NaCl-type MgO–CaO superlattice with (001) orientation, 2 + 2 cation planes per period, cell relaxed to zero stress, P4/nmm / HSE06 on r2SCAN+rVV10 geometries (remark: not checked against measurements) / computed band gap 5.70 eV